Simulation summary

According to revPBE+D3(BJ), tetragonal Rb₄SrMgZn₂F₁₂ (I4/mmm) (remark: doubtful: it includes the strain energy of another functional's geometry) has an energy relative to the composition-weighted average of Rb₂MgZnF₆ and Rb₂SrZnF₆ in their P4/mmm forms of -15.97 meV atom⁻¹.